DFT results

crystal  symmetry  system  functional  binding energy E$_{b}$ of one inserted B atom [eV]  V(host + one B atom) − V(host) [Å3]  ΔM$_{tot}$ of the cell on adding one B atom [μ_B]
Zr$_{2}$Ti$_{2}$GaC$_{3}$  No. 194  interstitial B atom (B$_{i}$)  DFT-r2SCAN  -0.31  -2.3  0.00
Sc$_{3}$GeN$_{2}$  No. 194  interstitial B atom (B$_{i}$)  DFT-r2SCAN  -1.01  1.3  0.00
Ta$_{3}$Ru$_{5}$B$_{2}$  No. 127  B self-interstitial (B$_{i}$)  DFT-r2SCAN  -1.90  9.4  0.00
MoNiP$_{2}$  No. 194  interstitial B atom (B$_{i}$)  DFT-r2SCAN  -2.47  7.8  0.00